GGA-PBE gives Pb4SnSe5 (space group I4/mmm) (+2.4% biaxial strain in the (001) plane) an E(ε) − E(0) of 12.40 meV atom⁻¹ and an average in-plane stress (σxx + σyy)/2 (tensile > 0) of 2.584 GPa.
PBEsol0 predicts that cubic SrTiO3 has a theoretical band-gap energy of 3.9 eV. When it is measured, the band gap is 3.1 eV (perovskite, indirect).
MEAM (force field) predicts that Mn3Fe3Ni4 (space group P4/mmm) has a bulk modulus K of 166 GPa.
MACE-MPA-0 (machine-learned potential) gives Sn2CO6 (space group C222) (remark: doubtful: it relaxed to a cell whose proportions differ from the given one's by over 8%; without LO-TO splitting) a top zone-centre optical mode of 943 cm⁻¹.
PET-OMat-S (machine-learned potential) gives PtNi3Ge4 (space group Pm) (+1% biaxial strain in the (100) plane) a cell volume per atom of 15 Å^3/atom.
r²SCAN predicts that NiAlF5 (space group C2/m) (+0.8% biaxial strain in the (001) plane) has a net magnetic moment μ of 0.0 μB per atom.
HSE06@PBE gives Sn2F3I (space group Cmcm) a theoretical band-gap energy of 3.0 eV.
r²SCAN predicts that BaPt5 (space group P6/mmm) (-1.5% biaxial strain in the (0001) plane, other dimensions held) (remark: doubtful) has an E(ε) − E(0) of 9.776 meV atom⁻¹.
r2SCANh predicts that ordered ZrS1.5Te0.5 (space group R-3m) has a theoretical minimum vertical band gap of 0.216 eV.
PET-MAD-S 1.6 (machine-learned potential) gives CdTiPAs (space group R3m) (-1% biaxial strain in the (0001) plane) a lowest zone-centre optic mode frequency (negative when imaginary) of 50.73 cm⁻¹.
PBE0@PBE gives KMgSb (space group P4/nmm) a theoretical minimum vertical band gap of 2.580 eV.
r2SCAN+D3(BJ) gives ordered TaW0.5Mo0.5S4 (space group Cm) (+2.4% biaxial strain in the (001) plane, other dimensions held) an average nearest-neighbor distance ⟨dNN⟩ of 2.429 Å, a shortest W nearest-neighbour distance of 2.411 Å and a longest center-to-vertex distance in the W coordination polyhedron of 2.437 Å.
GGA-PBE predicts that InGaSe3 (space group P63/mmc) has a cell volume per atom of 26 Å^3/atom.
GGA-PBE predicts that Ge2ZrSnO6 (space group Amm2) has a conduction-band effective mass of 0.44 m_e.
GGA-PBEsol gives ordered In0.5Al0.5N (space group P3m1) (-1% uniaxial strain along [0001]) (remark: doubtful) a mean high-frequency relative permittivity of 6.278.
GGA-PBEsol predicts that MgZn2Se3 (space group P3m1) has a conduction-band effective mass of 0.12 m_e.